First-principles data

At the HSE06 hybrid DFT level, V_Ge near the interface of a pseudomorphic Si0.5Ge0.5 epilayer on Si(001) (0.7 Å into the Si0.5Ge0.5 from interface 1, at a site bonded to 1 Ge + 3 Si, Fermi level at the VBM of Si0.5Ge0.5, against Ge) (remark: one site in one model; a nearby site is lower; a lower state of another sort isn't counted; includes a wider rearrangement of the stack; not checked against measurements) shows a formation energy (charge 0) of 3.24 eV and a formation energy (charge -1) of 3.61 eV.

At the r2SCAN+rVV10 level, the coincidence interface of RuAl(110) with N-terminated TiN(111) (matched at 13:21 surface cells, rotated by 11.3°, TiN strained by 1.7% and -1.2%) (remark: the same calculation in r2SCAN missed its lab check; an idealized interface) shows a work of adhesion of 3.27 J/m².